DFT results

## bare Co(0001), surface Co atom (bonded to 9 Co, and to O and C of the adsorbate; 0.1 Å above the adsorbate-free surface's top heavy atom; one of 2 alike) beside the adsorbed product of the step Ru(dmbd)(CO)3 → Ru(dmbd)(CO)2* + CO* (dmbd = 2,3-dimethylbutadiene), coverage 1.19 per nm²
PBEsol ΔSCF on r2SCAN+rVV10 geometries results
remark: its lab check passed, but had no case like this; its calibration, in a metal, may not carry over; the product may have lower forms; about the mean of a spin-split line
Co 2p3/2 XPS peak position on a Fermi-referenced binding-energy scale calibrated with one measured line: 778.26 eV